DFT results

We ran r²SCAN on cubic Laves phase NdPt2 and found that its wavelength (dip in reflectance) is 740 nm and its reflectance (dip in reflectance) is 55 %.

We ran r²SCAN on orthorhombic In1 Sn4 Sr1 (Immm, No. 71) and found that its bulk modulus is 39 GPa.

When monoclinic Mg2B2O5 (dimagnesium diborate) (P21/c, No. 14) is calculated with GW (G0W0 from r²SCAN), the calculated band gap is 8.94 eV.

When tetragonal Ag1 Cu1 Pd4 (P4/mmm, No. 123) is calculated with r²SCAN, the resistivity times mean free path along worst axis is 13.2 ×10⁻¹⁶ Ω m².

When monoclinic C6H4Cl8N2P4 (P21/c, No. 14) is calculated with r²SCAN+rVV10, the formation energy is -0.39 eV per atom.

When calcite lutetium orthoborate is calculated with GW (G0W0 from r²SCAN), the calculated least direct gap is 8.37 eV, the quasiparticle weight at valence top is 0.80, the quasiparticle weight at conduction bottom is 0.86, the calculated band gap with spin-orbit coupling is 7.93 eV and the calculated least direct gap with spin-orbit coupling is 8.26 eV.

We ran r²SCAN shifted to the HSE06 gap on monoclinic Ge1 O12 Pb2 Se4 (P21/c, No. 14) and found that its onset of direct absorption at 1 per μm is 4.89 eV, its calculated onset above band gap is 0.20 eV, its onset of direct absorption at 10 per μm is 5.18 eV, its direct absorption at 589 nm is 0.00 per μm and its efficiency of an ideal solar cell 0.5 μm thick by direct absorption is 0.0 %.

When cubic Ca6 Mg2 P1 (Fm-3m, No. 225) is calculated with r²SCAN, the mean Bader basin volume (Ca) is 20.5 Å³, the mean Bader basin volume (Mg) is 71.1 Å³ and the mean Bader basin volume (P) is 40.8 Å³.

When tetragonal In1 Mn1 O6 Ta1 (P42nm, No. 102) is calculated with r²SCAN+U, the gap slope with pressure is 30.5 meV/GPa, the calculated gap slope with log volume is -6.71 eV, the calculated least direct gap slope with log volume is -6.71 eV, the log moment slope with log volume is 0.60 and the hydrostatic bulk modulus is 220 GPa.

We ran r²SCAN+rVV10 on triclinic Cl14 Pa1 Rb1 (P1, No. 1) and found that its net magnetic moment is 0.12 μB per atom.

When HfRhAu (I4mm) is calculated with r²SCAN, the calculated band gap with spin-orbit coupling is 0.00 eV.

When tetragonal Mg1 Pt2 Y2 (P4/mbm, No. 127) is calculated with r²SCAN, the formation energy is -1.11 eV per atom.

We ran r²SCAN on Cs3CaHg2F9 (P-3m1) and found that its field gradient Vzz (Ca) is 0.115 ×10²¹ V/m², its field gradient's asymmetry (Ca) is 0.00, its quadrupole coupling size (Ca) is 0.114 MHz and its highest NQR line (Ca) is 0.024 MHz.

We ran r²SCAN on hexagonal Cu6 Li1 Rh1 (P-6m2, No. 187) and found that its electrons per atom (filled shells, Rh 4d) is 8.6, its band centre from the Fermi level (filled shells, Rh 4d) is -2.41 eV, its electrons per atom (filled shells, Cu 3d) is 9.8 and its band centre from the Fermi level (filled shells, Cu 3d) is -2.83 eV.

When monoclinic Ga1 Ir3 La6 (P21/m, No. 11) is calculated with r²SCAN, the electrons per atom (filled shells, Ga 4s) is 1.3, the band centre from the Fermi level (filled shells, Ga 4s) is -5.75 eV, the electrons per atom (filled shells, Ga 4p) is 2.2 and the band centre from the Fermi level (filled shells, Ga 4p) is -0.97 eV.

When rhombohedral Cu3 Ga1 Sc2 (R-3m, No. 166) is calculated with r²SCAN, the nearest neighbours (Cu–Ga) is 2.52 Å and the nearest neighbours (Sc–Cu) is 2.94 Å.